amorphous Al2O3 with 7.2 OH per nm², reaction Si(nBu)(OH)3 → C4H11O3Si* + H* (by O-H scission; Si(nBu)(OH)3 = butyltrihydroxysilane), 1.11 nm² cell by r2SCAN+rVV10 (remark: crowded by its periodic images; one patch of a glass that a learned potential made; the slab has a lower form) → H–O separation at the saddle point for the bond that forms 1.18 Å, O–Al separation at the saddle point for the bond that forms 1.84 Å, dTS(O–H) of the bond cleaved in the reaction 1.24 Å, lower limit on the imaginary-mode wavenumber at the TS 585 cm⁻¹
methylated amorphous SiO2 (a model of SiOCH), with 2.8 Si-CH3 and 1.4 OH per nm², reaction FC6H4NH2 → C6H5FN* + H* (by N-H scission, opening one of the surface's Si-O bonds), 1.45 nm² cell by r2SCAN+rVV10 (remark: one patch of a glass that a learned potential made; the slab may have a lower form) → H–O separation at the saddle point for the bond that forms 1.09 Å, N–Si separation at the saddle point for the bond that forms 1.84 Å, dTS(N–H) of the bond cleaved in the reaction 1.48 Å, dTS(O–Si) of the bond cleaved in the reaction 1.95 Å, lower limit on the imaginary-mode wavenumber at the TS 438 cm⁻¹, zero-point energy correction to the transition-state energy relative to the separated reactants -0.05 eV
amorphous HfO2 film surface with an areal OH density of 6.7/nm², reaction EtOH → OEt* + H* (by O-H scission; EtOH = ethanol), 1.19 nm² supercell by r2SCAN+rVV10 (remark: one patch of a glass that a learned potential made) → H–O separation at the saddle point for the bond that forms 1.25 Å, O–Hf separation at the saddle point for the bond that forms 2.21 Å, dTS(O–H) of the bond cleaved in the reaction 1.18 Å, lower limit on the imaginary-mode wavenumber at the TS 650 cm⁻¹